Calculated properties

Crystal	Symmetry	experiment	Functional	P-wave velocity [km/s]	Transverse sound speed c<sub>T</sub> [km/s]	θ<sub>D</sub> [K]
HfRh3	Pm-3m	Debye temperature 400 K (Cu3Au type, calorimetric, annealed 3 h at 1700 °C, low-temperature specific heat)	optB88-vdW	5.36	2.96	392